First-principles data

HfSSe, sheet, +3.2% uniaxial strain along a shortest lattice vector, other dimensions held by r2SCAN meta-GGA (remark: doubtful) -> electron effective mass 0.41 m_e